{"compound": "cubic silver chromate", "space_group": "Fd-3m", "system": "hole carriers", "method": "r2SCAN with spin–orbit coupling", "remark": "The undoped crystal's own electrons and holes change the coefficient by 10 μV/K or more up to 10¹⁸ per cm³ at 900 K, and the second set's often at heavier doping and lower temperature too. Those values hang on the gap, and on giving electrons and holes the same relaxation time. r2SCAN usually makes a gap too narrow. HSE06 gives these bands a gap of 2.42 eV", "absolute Seebeck coefficient S(T = 300 K) at doping level N = 1e+18 cm⁻³ [uV/K]": 598, "absolute Seebeck coefficient S(T = 300 K) at doping level N = 1e+19 cm⁻³ [uV/K]": 402, "absolute Seebeck coefficient S(T = 300 K) at doping level N = 1e+20 cm⁻³ [uV/K]": 228, "absolute Seebeck coefficient S(T = 300 K) at doping level N = 1e+21 cm⁻³ [uV/K]": 113}
{"compound": "MoO3", "space_group": "Pc", "system": "electrons", "method": "r2SCAN with spin–orbit coupling", "absolute Seebeck coefficient S(T = 300 K) at doping level N = 1e+18 cm⁻³ [uV/K]": -666, "absolute Seebeck coefficient S(T = 300 K) at doping level N = 1e+19 cm⁻³ [uV/K]": -468, "absolute Seebeck coefficient S(T = 300 K) at doping level N = 1e+20 cm⁻³ [uV/K]": -276, "absolute Seebeck coefficient S(T = 300 K) at doping level N = 1e+21 cm⁻³ [uV/K]": -117}
{"compound": "hexagonal Ga2CuAgO4", "space_group": "P-6m2", "system": "mobile electrons", "method": "HSE06 with spin–orbit coupling", "absolute Seebeck coefficient S(T = 300 K) at doping level N = 1e+18 cm⁻³ [uV/K]": -399, "absolute Seebeck coefficient S(T = 300 K) at doping level N = 1e+19 cm⁻³ [uV/K]": -209, "absolute Seebeck coefficient S(T = 300 K) at doping level N = 1e+20 cm⁻³ [uV/K]": -67}
{"compound": "monoclinic thulium niobate", "space_group": "C2/c", "system": "mobile electrons", "method": "r2SCAN with spin–orbit coupling", "absolute Seebeck coefficient S(T = 300 K) at doping level N = 1e+18 cm⁻³ [uV/K]": -664, "absolute Seebeck coefficient S(T = 300 K) at doping level N = 1e+19 cm⁻³ [uV/K]": -466, "absolute Seebeck coefficient S(T = 300 K) at doping level N = 1e+20 cm⁻³ [uV/K]": -274, "absolute Seebeck coefficient S(T = 300 K) at doping level N = 1e+21 cm⁻³ [uV/K]": -126}
{"compound": "AgAlGeSe4", "space_group": "I-4", "system": "holes", "method": "HSE06 with spin–orbit coupling", "absolute Seebeck coefficient S(T = 300 K) at doping level N = 1e+18 cm⁻³ [uV/K]": 626, "absolute Seebeck coefficient S(T = 300 K) at doping level N = 1e+19 cm⁻³ [uV/K]": 437, "absolute Seebeck coefficient S(T = 300 K) at doping level N = 1e+20 cm⁻³ [uV/K]": 284, "absolute Seebeck coefficient S(T = 300 K) at doping level N = 1e+21 cm⁻³ [uV/K]": 139}
{"compound": "tetragonal ThSiS", "space_group": "I4/mmm", "system": "mobile electrons", "method": "r2SCAN with spin–orbit coupling", "remark": "The undoped crystal's own electrons and holes change the coefficient by 10 μV/K or more up to 10²¹ per cm³ at 300 K, up to 10²¹ at 600 K and up to 10²¹ at 900 K, and the second set's often at heavier doping and lower temperature too. Those values, of which some even have their sign reversed, hang on the overlap, and on giving electrons and holes the same relaxation time. r2SCAN can close a real gap. HSE06 gives these bands no gap", "absolute Seebeck coefficient S(T = 300 K) at doping level N = 1e+18 cm⁻³ [uV/K]": 51, "absolute Seebeck coefficient S(T = 300 K) at doping level N = 1e+19 cm⁻³ [uV/K]": 51, "absolute Seebeck coefficient S(T = 300 K) at doping level N = 1e+20 cm⁻³ [uV/K]": 52, "absolute Seebeck coefficient S(T = 300 K) at doping level N = 1e+21 cm⁻³ [uV/K]": -56}
{"compound": "monoclinic GaCaLiN2", "space_group": "P21/c", "system": "hole carriers", "method": "r2SCAN with spin–orbit coupling", "absolute Seebeck coefficient S(T = 300 K) at doping level N = 1e+18 cm⁻³ [uV/K]": 602, "absolute Seebeck coefficient S(T = 300 K) at doping level N = 1e+19 cm⁻³ [uV/K]": 406, "absolute Seebeck coefficient S(T = 300 K) at doping level N = 1e+20 cm⁻³ [uV/K]": 225, "absolute Seebeck coefficient S(T = 300 K) at doping level N = 1e+21 cm⁻³ [uV/K]": 81}
{"compound": "cubic Mg4P6ON12", "space_group": "I-43m", "system": "mobile electrons", "method": "r2SCAN with spin–orbit coupling", "absolute Seebeck coefficient S(T = 300 K) at doping level N = 1e+18 cm⁻³ [uV/K]": -430, "absolute Seebeck coefficient S(T = 300 K) at doping level N = 1e+19 cm⁻³ [uV/K]": -238, "absolute Seebeck coefficient S(T = 300 K) at doping level N = 1e+20 cm⁻³ [uV/K]": -83, "absolute Seebeck coefficient S(T = 300 K) at doping level N = 1e+21 cm⁻³ [uV/K]": -24}
{"compound": "SrCaZnP2", "space_group": "Cmc21", "system": "electrons", "method": "HSE06 with spin–orbit coupling", "absolute Seebeck coefficient S(T = 300 K) at doping level N = 1e+18 cm⁻³ [uV/K]": -506, "absolute Seebeck coefficient S(T = 300 K) at doping level N = 1e+19 cm⁻³ [uV/K]": -308, "absolute Seebeck coefficient S(T = 300 K) at doping level N = 1e+20 cm⁻³ [uV/K]": -116, "absolute Seebeck coefficient S(T = 300 K) at doping level N = 1e+21 cm⁻³ [uV/K]": -14}
{"compound": "B3 aluminum phosphide", "system": "mobile electrons", "method": "HSE06 with spin–orbit coupling", "absolute Seebeck coefficient S(T = 300 K) at doping level N = 1e+18 cm⁻³ [uV/K]": -455, "absolute Seebeck coefficient S(T = 300 K) at doping level N = 1e+19 cm⁻³ [uV/K]": -261, "absolute Seebeck coefficient S(T = 300 K) at doping level N = 1e+20 cm⁻³ [uV/K]": -97, "absolute Seebeck coefficient S(T = 300 K) at doping level N = 1e+21 cm⁻³ [uV/K]": -27}
{"compound": "Tc2P3", "space_group": "C2/m", "system": "electrons", "method": "r2SCAN with spin–orbit coupling", "remark": "The undoped crystal's own electrons and holes change the coefficient by 10 μV/K or more up to 10²¹ per cm³ at 300 K, up to 10²¹ at 600 K and up to 10²¹ at 900 K, and the second set's often at heavier doping and lower temperature too. Those values, of which some even have their sign reversed, hang on the overlap, and on giving electrons and holes the same relaxation time. r2SCAN can close a real gap. HSE06 gives these bands no gap", "absolute Seebeck coefficient S(T = 300 K) at doping level N = 1e+18 cm⁻³ [uV/K]": 7, "absolute Seebeck coefficient S(T = 300 K) at doping level N = 1e+19 cm⁻³ [uV/K]": 7, "absolute Seebeck coefficient S(T = 300 K) at doping level N = 1e+20 cm⁻³ [uV/K]": 7, "absolute Seebeck coefficient S(T = 300 K) at doping level N = 1e+21 cm⁻³ [uV/K]": 1}
{"compound": "marcasite iron disulfide", "space_group": "Pnnm", "system": "mobile electrons", "method": "r2SCAN with spin–orbit coupling", "remark": "The undoped crystal's own electrons and holes change the coefficient by 10 μV/K or more up to 10¹⁸ per cm³ at 900 K, and the second set's often at heavier doping and lower temperature too. Those values hang on the gap, and on giving electrons and holes the same relaxation time. r2SCAN usually makes a gap too narrow. HSE06 gives these bands a gap of 2.24 eV", "absolute Seebeck coefficient S(T = 300 K) at doping level N = 1e+18 cm⁻³ [uV/K]": -719, "absolute Seebeck coefficient S(T = 300 K) at doping level N = 1e+19 cm⁻³ [uV/K]": -522, "absolute Seebeck coefficient S(T = 300 K) at doping level N = 1e+20 cm⁻³ [uV/K]": -331, "absolute Seebeck coefficient S(T = 300 K) at doping level N = 1e+21 cm⁻³ [uV/K]": -168}
{"compound": "Sr5OS4", "space_group": "I4", "system": "electrons", "method": "r2SCAN with spin–orbit coupling", "absolute Seebeck coefficient S(T = 300 K) at doping level N = 1e+18 cm⁻³ [uV/K]": -515, "absolute Seebeck coefficient S(T = 300 K) at doping level N = 1e+19 cm⁻³ [uV/K]": -319, "absolute Seebeck coefficient S(T = 300 K) at doping level N = 1e+20 cm⁻³ [uV/K]": -140, "absolute Seebeck coefficient S(T = 300 K) at doping level N = 1e+21 cm⁻³ [uV/K]": -27}
{"compound": "trigonal AlGaAg2O4", "space_group": "P-3m1", "system": "mobile electrons", "method": "HSE06 with spin–orbit coupling", "absolute Seebeck coefficient S(T = 300 K) at doping level N = 1e+18 cm⁻³ [uV/K]": -396, "absolute Seebeck coefficient S(T = 300 K) at doping level N = 1e+19 cm⁻³ [uV/K]": -206, "absolute Seebeck coefficient S(T = 300 K) at doping level N = 1e+20 cm⁻³ [uV/K]": -66}
{"compound": "trigonal AlGeTe3", "space_group": "P-31m", "system": "hole carriers", "method": "HSE06 with spin–orbit coupling", "absolute Seebeck coefficient S(T = 300 K) at doping level N = 1e+18 cm⁻³ [uV/K]": 415, "absolute Seebeck coefficient S(T = 300 K) at doping level N = 1e+19 cm⁻³ [uV/K]": 227, "absolute Seebeck coefficient S(T = 300 K) at doping level N = 1e+20 cm⁻³ [uV/K]": 94, "absolute Seebeck coefficient S(T = 300 K) at doping level N = 1e+21 cm⁻³ [uV/K]": 70}
{"compound": "cubic SmKCs2Cl6", "space_group": "Fm-3m", "system": "mobile electrons", "method": "r2SCAN with spin–orbit coupling", "absolute Seebeck coefficient S(T = 300 K) at doping level N = 1e+18 cm⁻³ [uV/K]": -631, "absolute Seebeck coefficient S(T = 300 K) at doping level N = 1e+19 cm⁻³ [uV/K]": -434, "absolute Seebeck coefficient S(T = 300 K) at doping level N = 1e+20 cm⁻³ [uV/K]": -245, "absolute Seebeck coefficient S(T = 300 K) at doping level N = 1e+21 cm⁻³ [uV/K]": -98}